unsupported (101) nanosheet comprising 6 cationic layers of t-Hf₀.₅Zr₀.₅O₂ (P42/nmc), hkl for a, b, c = 3.6, 3.6, 5.2 Å, Hf and Zr on alternating planes, no adsorbates, 2 Lu_Hf and 1 V_O in each 45 Å² surface cell, dopants in cation layer 1 by PBEsol on r²SCAN+rVV10 geometries (remark: the same calculation in r2SCAN+rVV10 missed its lab check; the doped film is only metastable; the doped film is only metastable with the dopants in the middle; includes a rearrangement of a face with the dopants in the middle) => E_seg(Lu) vs. slab center, negative means segregation is favored -0.389 eV per Lu